crystal, space group, experimental value, functional, result
orthorhombic Hf2Os3Al9, Cmcm, -, "a learned potential, quasi-harmonic to first order, on a structure that the potential relaxed and DFT didn't", "mean linear thermal expansivity at 300 K calculated with a machine-learned force field (MLFF) 8.0 ppm/K; linear thermal expansivity α averaged over 300–1000 K with a machine-learned force field 8.7 ppm/K; Grüneisen γ (300 K, ML potential) 1.58; thermal pressure coefficient αK_T at 300 K (MLIP) 3.67 MPa/K; linear thermal expansion coefficient along the a axis at 300 K from a machine-learning potential 8.4 ppm/K; coefficient of thermal expansion in the b direction at 300 K calculated with a machine learning interatomic potential 11.3 ppm/K"
cubic CuIn5Se8, F-43m, CuIn5Se8 (phase not stated): band gap 1.32 eV (ordered vacancy compound), DFT-HSE06, calculated energy band gap 0.25 eV